{"compound": "4H-germanium", "system": "initial space group P63/mmc", "method": "RPBE", "remark": "doubtful", "c44 [GPa]": 34.41, "Voigt-Reuss-Hill Poisson ratio ν_VRH": 0.200, "Vickers hardness HV from an empirical formula [GPa]": 6.132, "longitudinal wave speed cL in a polycrystal [km s⁻¹]": 4.692, "transverse elastic wave velocity in the polycrystal [km s⁻¹]": 2.873, "Debye temperature from elastic constants [K]": 325.1, "lab value": "Ge (Fd-3m): microindentation hardness = 800 kgf/mm² (single crystal), longitudinal speed of sound = 5.18 km/s (293 K), transverse speed of sound = 3.26 km/s; Ge (diamond, Fd-3m): Poisson's ratio = 0.27 (300 K); Ge (phase not stated): Debye temperature = 374 K (low-temperature value)"}
{"compound": "NaAu2N", "space_group": "P4/mmm", "method": "GGA-PBEsol", "remark": "doubtful", "c44 [GPa]": 6.11, "Voigt-Reuss-Hill Poisson ratio ν_VRH": 0.353}